Calculated properties

NbMoN₂ in Pmma
functional: r²SCAN
volume: 10 Å^3/atom

Au₃PS₄ in P4̄3m
functional: PBEsol
bulk elastic modulus: 83 GPa

Cu₄SnGeTe₆ in Cm, uniaxial strain ∥ [010]: +1%
functional: HSE06
computed E_gap: 0.0 eV

C2H6Zn in P21/c
functional: mBEEF
remark: doubtful
direction-averaged hole mass m_h (harmonic mean): 2.168 m_e